DFT results

gas-phase reaction MoI4 + NH3 → MoI3(NH2) + HI / ωB97M-V//PBE0-D3(BJ) (remark: not checked against measurements) / reaction enthalpy at 298 K: 48.5 kJ/mol / Gibbs energy of reaction at 298 K and 1 bar: 40 kJ/mol / Gibbs energy of reaction at 500 K and 1 bar: 33 kJ/mol / Gibbs energy of reaction at 700 K and 1 bar: 25 kJ/mol
polar orthorhombic (Pca21) HfO₂ with Sc on 12.5% of the cation sites and Nb on 12.5% of the cation sites, zero stress, single Hf₂₄Sc₄Nb₄O₆₄ SQS cell, homogeneous polarization switching with polar and spacer layers interchanged / HSE06 on r²SCAN+rVV10 geometries (remark: not checked against measurements; may be too low, as this method's own top may lie elsewhere) / switching barrier: 31.4 meV per formula unit
free-standing (1̄11) slab of monoclinic (P21/c) Hf₀.₅Zr₀.₅O₂ with 8 cation layers, Hf and Zr ordered on alternating planes, unpassivated / r²SCAN+rVV10 (remark: not checked against measurements) / mean bond length of O bound to 2 cations (at the face with the higher vacuum level): 1.98 Å / mean Bader charge of O bound to 2 cations (at the face with the higher vacuum level): -1.21 e / mean bond length of O bound to 3 cations (at the face with the higher vacuum level): 2.14 Å / mean Bader charge of O bound to 3 cations (at the face with the higher vacuum level): -1.33 e / mean bond length of O bound to 4 cations (at the face with the higher vacuum level): 2.19 Å / mean Bader charge of O bound to 4 cations (at the face with the higher vacuum level): -1.36 e
w-AlN with Be at 6.25% of the metal sites and charge-balancing vacancies at 2.08% of the N sites, cell relaxed to zero stress, single Al₄₅Be₃N₄₇ SQS, all units switched together via the layered hexagonal phase / DFT (PBEsol) (remark: the same calculation in r2SCAN+rVV10 missed its lab check; real films switch at far lower fields) / intrinsic coercive field from the path's steepest slope (forward): 24.0 MV/cm / intrinsic coercive field from the path's steepest slope (backward): 23.8 MV/cm
amorphous mixed oxide of indium, gallium and zinc in the atomic proportions 1:3:2, In atom (bonded to 5 O; 3.30 Å from the defect) at interstitial H (charge -1; as a hydroxyl; nearest metals Zn at 2.6 Å, Ga at 2.6 Å, Ga at 2.7 Å, In at 3.3 Å and In at 3.3 Å) / HSE06 on r²SCAN geometries (remark: such values missed their lab check, which had only other elements; a learned potential made the glass; metals trap two of the electrons, and in HSE06 such forms are almost never as stable as charge +1) / quadrupole coupling C_Q of ¹¹⁵In: -214 MHz
interstitial O at the Σ7 (321)[-111] symmetric tilt grain boundary in CsCl-type RuAl, most stable interstitial site, one solute atom per 1.00 nm² / DFT (r2SCAN) (remark: not checked against measurements) / segregation energy from an interstitial site in bulk RuAl (negative if bound): -1.01 eV
H-covered Si(100)-(2×1) at 1 ML (one H per dimer atom), reaction Si-H* + Si(nPr)(OMe)3 → Si-Si(nPr)(OMe)2* + MeOH (ligand exchange on a hydrogen-ended surface), cell cross-section 1.18 nm² parallel to the surface / RPBE//r²SCAN+rVV10 (remark: not checked against measurements) / activation barrier (from the adsorbed state): 2.26 eV / transition-state energy (relative to the separated reactants): 2.61 eV / reverse barrier (from the adsorbed products): 1.17 eV / overall barrier (largest rise from any state to a later one, desorption included): 2.61 eV
cluster of 6 Bi atoms on Ru(0001), lowest-energy 3D or upright configuration / r²SCAN+rVV10 (remark: the program warned about an electronic state) / shortest Bi-Bi distance within the cluster: 2.81 Å / shortest distance to a surface Ru atom: 2.64 Å / net Bader charge on the cluster: 0.77 e / net Hirshfeld spin moment on the cluster: 0.0 μB / adhesion energy against the free cluster frozen in this shape (positive if bound): 10.46 eV
amorphous mixed oxide of indium, gallium and zinc in the atomic proportions 2:1:2, O atom (neighbours Zn at 1.99 Å (which has 4 O), In at 2.05 Å (4 O), In at 2.12 Å (5 O), Zn at 2.12 Å (4 O); 3.0 Å from the defect) at an O vacancy (charge 0; the missing O was bonded to 1 In, 1 Ga and 1 Zn; nearest metals Ga at 1.6 Å, Zn at 1.6 Å, In at 2.0 Å, In at 3.5 Å and Ga at 3.6 Å) / HSE06 on r²SCAN geometries (remark: such values missed their lab check; a learned potential made the glass) / quadrupole coupling C_Q of ¹⁷O: 3.62 MHz / field-gradient asymmetry η: 0.29
hafnon (HfSiO₄), Snᵢ diffusion, path: the lowest for long-range travel along one line, charge +4 / hybrid DFT (HSE06) (remark: not checked against measurements) / migration barrier: 1.27 eV
CCHCHCHC* → CHCHC* + CHC* on Si-terminated NiSi₂(111) / harmonic transition-state theory on rev-vdW-DF2 (remark: this method missed its lab check on barriers; the surface itself rearranges; a lower minimum than the products' lies just after the saddle) / log10 of the backward rate constant in s⁻¹ (300 °C, per site at unit coverages): 5.8
Nb adatom on free-standing 1H-MoS₂ monolayer with a θ = 21.8° 5-7 tilt GB featuring Mo-Mo bonds, at the saddle point for penetration through the sheet / r²SCAN+rVV10 / distance from the sheet's mid-plane: 0.40 Å / Bader charge of Nb: 1.20 e / Hirshfeld moment of Nb: 0.00 μB / net spin moment: 1 μB / shortest Nb-Mo distance: 2.42 Å / shortest Nb-S distance: 2.50 Å
bulk ZnO (P63mc) in which yttrium occupies 6.25% of the zinc positions (impurity density 2.6×10²¹ cm⁻³), neutral dopants on a regular lattice, r2SCAN cell of the dopant-free crystal, SOC off / DFT (r2SCAN) (remark: not checked against measurements) / shift of the valence band edge on doping (aligned at the host's cores): 0.004 eV / spectral weight kept by the valence band edge: 77 % / share of the valence band edge on Y: 0.1 % / shift of the conduction band edge on doping (aligned at the host's cores): 0.010 eV / spectral weight kept by the conduction band edge: 92 % / share of the conduction band edge on Y: 3.8 %
amorphous SiO₂ (densified), reaction Si-O + H2O → Si-OH + H-O of one molecule with one Si-O bond, at the top of the reaction barrier for one typical 1.61 Å bond, first shell of attacked Si: 4 O, of departing O: 2 Si, starting angle at O 143° / r²SCAN+rVV10 (remark: the glass is a bond-switching model) / Bader charge of the attacked Si: 3.27 e / Bader charge of the leaving O: -1.52 e / Bader charge of the molecule's O: -1.39 e / Bader charge of the transferred H: 0.65 e
amorphous Si3N4 with 4.3 NH2 and 4.3 NH per nm², reaction N-H* + MoCl5 → N-MoCl4* + HCl at a full inhibitor layer of benzotriazole (bound by benzotriazole + NH2* → C6H4N3* + NH3; 3.4 per nm²), 1.16 nm² cell, gas at 10 Pa / transition-state theory on HSE06-D3(BJ)//r²SCAN+rVV10 (remark: not checked against measurements; a higher saddle may lie on the way; an unconfirmed saddle; its edge-sharing tetrahedra may be unusually reactive; one patch of a glass that a learned potential made; other bonds change too; the by-product is still bonded; the slab has a lower form; with estimated vibrations) / log10 of the net rate per site in s⁻¹, ignoring competing reactions (250 °C): -20.2 / log10 of the net rate per site in s⁻¹, ignoring competing reactions (400 °C): -16.2 / log10 of the net rate per site in s⁻¹, ignoring competing reactions (550 °C): -13.6
Ti(OiPr)4 adsorbed on bare bixbyite Y2O3(111), adsorbed as the whole molecule, 0.52 per square nanometre / RPBE-D3//r²SCAN+rVV10 (remark: not checked against measurements) / adsorption energy (negative if bound): -3.02 eV
amorphous mixed oxide of indium, gallium and zinc in the atomic proportions 5:1:3, O atom (bonded to 2 In, 1 Ga and 1 Zn; 3.61 Å from the defect) at interstitial H (charge -1; as a hydroxyl; nearest metals Zn at 2.3 Å, Zn at 2.6 Å, Zn at 2.6 Å, In at 2.7 Å and Ga at 3.0 Å) / DFT (r2SCAN) (remark: not checked against measurements; a learned potential made the glass; it may ionize in a larger cell; metals trap two of the electrons, and in HSE06 such forms are almost never as stable as charge +1; without the cell's charged background, about 0.2 eV higher per unit of positive charge; with the core hole its sign may differ) / initial-state O 1s binding-energy shift (relative to its element's mean in the defect-free film): 0.91 eV / initial-state O 1s binding-energy shift (relative to the same atom without the defect): -0.26 eV
tetragonal HfO₂:La,Mo (P42/nmc, 12.5% La and 6.25% Mo relative to all cations), 0 GPa, Hf₂₆La₄Mo₂O₆₄ quasirandom supercell, single configuration / DFT (PBEsol) (remark: the same calculation in r2SCAN+rVV10 missed its lab check; the tetragonal cell is distorted, and is tetragonal only on average) / energy relative to the polar Pca21 phase: -18.8 meV per formula unit
HF₂⁻-induced splitting of Sc(OH)F(H₂O)-OSc(OH)₂(H₂O) (Sc₂O₃ model cluster) at its Sc–O bond under aqueous conditions, pathway with the entering group first bound to the metal, at 1 M etchant with 3 more explicit waters / PBE0-D3(BJ)/SMD//B3LYP-D4 (remark: this method missed its lab check; includes the metal's uptake of water; the metal may hold too few waters; forms with a further bridge, which can be much lower, were left out) / Gibbs energy of the reactant complex relative to the separated reactants (25 °C): -43.2 kJ/mol / Gibbs energy of the first transition state relative to the separated reactants (Sc-F forms, 25 °C): -35.2 kJ/mol / Gibbs energy of the first intermediate relative to the separated reactants (with the bond whole and a new group other than water on the metal, 25 °C): -97.1 kJ/mol / Gibbs energy of the second transition state relative to the separated reactants (Sc-F forms, 25 °C): -66.2 kJ/mol / Gibbs energy of the second intermediate relative to the separated reactants (with the bond whole and a new group other than water on the metal, 25 °C): -118.1 kJ/mol / Gibbs energy of the third transition state relative to the separated reactants (Sc-O breaks, 25 °C): -72.8 kJ/mol
SiF2I2 adsorbed on Si-terminated tetragonal MoSi2(112) / rev-vdW-DF2 / zero-point energy change on adsorption: 0.01 eV / net Bader charge on the adsorbate: -0.04 e / work function change on adsorption (one adsorbate per 1.24 nm²): 0.14 eV / highest harmonic wavenumber of the adsorbate: 908 cm-1
4H-SiC (P63mc), B on C's site next to B on Si's site, 4H polytype, charge -1, spin 1/2, on the hexagonal site of Si and the quasi-cubic site of C, about Cs symmetry, nucleus: C with 1 B at 1.70 Å and 3 Si at 1.89 to 1.91 Å, 2.94 Å from the atom with the most spin / r²SCAN on HSE06 geometries (remark: in a test radical the isotropic part was over 25% off the all-electron value) / isotropic ¹³C hyperfine coupling a: 16.2 MHz / axial ¹³C hyperfine coupling b (A∥ = a + 2b): 4.60 MHz
Ti⁻ + O channel of DEA to gaseous TiO / r²SCAN-D4//ωB97X-D3(BJ) (remark: not checked against measurements) / thermochemical threshold energy at 0 K: 6.83 eV
amorphous oxide of In and Ga in the atomic ratio 1:1, O atom (bonded to 3 Ga; 2.74 Å from the defect) at an O vacancy (charge 0; the missing O was bonded to 1 In and 2 Ga; nearest metals Ga at 1.6 Å, In at 1.6 Å, Ga at 2.7 Å, Ga at 3.0 Å and In at 3.2 Å) / DFT (r2SCAN) (remark: such values missed their lab check; a learned potential made the glass) / quadrupole coupling C_Q of ¹⁷O: 6.10 MHz / field-gradient asymmetry η: 0.63
Rh adatom on free-standing 1H-WS₂ monolayer with a W monovacancy / RPBE on r²SCAN+rVV10 geometries (remark: the same calculation in r2SCAN+rVV10 missed its lab check) / binding energy (at its deepest site, against the free atom, positive if bound): 7.63 eV / energy relative to the free atom (at the transition state for passing through): -4.18 eV / energy relative to an adatom on the pristine sheet (at its deepest site): -5.58 eV / energy relative to an adatom on the pristine sheet (at the transition state for passing through): -2.13 eV